DFT results

VMo<sub>4</sub>Si<sub>10</sub> (space group I4/mmm, No. 139), at 5 GPa; PET-OMAD-S (machine-learned potential); volume: 12.8 Å³/atom
MgCdZn2O4 (space group Amm2), -1.2% biaxial strain in the (001) plane; HSE06@PBE; calculated smallest direct gap: 2.232 eV
VSeTe (space group P-6m2, No. 187); LDA; density of states within about 0.2 eV of the Fermi level: 0.968 states/eV per atom; spin polarisation near the Fermi level: -16.78 %; largest spin moment on one atom: 0.518 μB
matlockite (PbFCl), ε<sub>biax</sub> = -3% in the (100) plane, all other strains zero; PBEsol; lowest optical phonon at the zone centre (negative if imaginary): 53.06 cm⁻¹; mean electronic relative permittivity: 4.969; long-wavelength refractive index (mean over directions): 2.229 [experiment: unstrained PbFCl (matlockite, P4/nmm): refractive index = 2.1 (at 589 nm)]
Hf<sub>5</sub>TaN<sub>6</sub> (space group P2/m, No. 10); PBEsol; volume: 11.2 Å³/atom
BeZnSeTe (space group P3m1, No. 156), (0001) plane strained biaxially by +3%; PBEsol; volume: 23.3 Å³/atom
Bi3SbS3Te3, sheet, +1% biaxial strain in its plane; HSE06@PBE (remark: doubtful); electron affinity: 4.86 eV
Si<sub>3</sub>GeC<sub>2</sub> (space group Cc, No. 9), (001) plane strained biaxially by +1.2%; CHGNet 0.3.0 (machine-learned potential); volume: 13.4 Å³/atom
Cu<sub>2</sub>Co<sub>2</sub>AsSb (space group P4mm, No. 99); PET-OMat-S (machine-learned potential); volume: 14.4 Å³/atom
stishovite (SiO<sub>2</sub>); SevenNet-0 (machine-learned potential); bulk modulus: 310 GPa [experiment: bulk modulus = 314 GPa (stishovite, isothermal)]
Sn<sub>3</sub>SiC<sub>4</sub> (space group P-43m, No. 215); PBEsol; electron effective mass: 0.58 m_e
MoReS3Se (space group P3m1), -1.5% biaxial strain in the (0001) plane; r²SCAN; calculated band gap: 0.00 eV